Calculated properties

Q: What does LMBJ give for S2As2O9 [P21/c, #14] (at 1 GPa)?
A: The CBM effective mass is 1.82 m_e.

Task: estimate the DFT-PBEsol result for Hf2MoWO10 [Pm, #6] ((001) biaxial strain, ε = +0.5%) (remark: doubtful).
Answer: CBM effective mass 0.85 m_e

Q: What does DFT-r2SCAN give for In3Ga4P6As [R3m] (+2% biaxial strain in the (0001) plane)?
A: The CBM effective mass is 0.10 m_e.

Q: What does DFT-r2SCAN give for RbKCl2F12 [R-3] (-1% biaxial strain in the (11-20) plane) (remark: doubtful)?
A: The CBM effective mass is 3.19 m_e.

Task: estimate the PBEsol+SOC result for Li2NbVS4 [P-6m2, #187].
Answer: CBM effective mass 0.88 m_e

Task: estimate the DFT (LDA) result for C4H5N2O3P [P21/c, #14] (at 3 GPa).
Answer: CBM effective mass 2.13 m_e

Task: estimate the AM05 result for HfV2WO10 [P4, #75] (at 10 GPa) (remark: doubtful).
Answer: CBM effective mass 1.37 m_e

Q: What does DFT-PBEsol give for Cs4Li3AgTi2Te8 [C2] (-2% biaxial strain in the (001) plane)?
A: The CBM effective mass is 1.38 m_e.

Q: What does DFT-r2SCAN give for Al8AsP3Sb4 [C2] (remark: doubtful)?
A: The CBM effective mass is 0.33 m_e.

Q: What does LMBJ give for Rb3RhH6 [Fm-3m] (at 3 GPa)?
A: The CBM effective mass is 0.72 m_e.

Q: What does WC give for AgBC4N4 [P-43m, #215] (at 1.5 GPa)?
A: The CBM effective mass is 2.87 m_e.

Q: What does r²SCAN+rVV10 give for RbCO [I4/mmm, #139]?
A: The CBM effective mass is 0.61 m_e.

Task: estimate the TASK result for vacancy-ordered double perovskite Rb2SeBr6 (at 4 GPa).
Answer: CBM effective mass 0.34 m_e

Q: What does DFT-r2SCAN give for Yb2O2S [P-3m1]?
A: The CBM effective mass is 0.65 m_e.

Q: What does optB88-vdW give for C4H10Se [P21] (at 1 GPa)?
A: The CBM effective mass is 1.02 m_e.

Task: estimate the HSE06+D3(BJ) result for MgSn3O4 [I4mm, #107] (lattice fixed to that of CdSn3O4).
Answer: CBM effective mass 0.30 m_e